DFT results

Task: estimate the RPBE result for WMoCo<sub>6</sub> in No. 187 (ε<sub>biax</sub> = +0.5% in the (0001) plane).
Answer: density of states within about 0.2 eV of the Fermi level 0.738 states/eV per atom, spin polarisation near the Fermi level -8.28 % and largest spin moment on one atom 0.313 μB

Q: What does PBE give for Zr<sub>2</sub>Ga<sub>3</sub>Al<sub>3</sub> in No. 119 (ε<sub>biax</sub> = -1.6% in the (001) plane)?
A: The density of states within about 0.2 eV of the Fermi level is 0.233 states/eV per atom.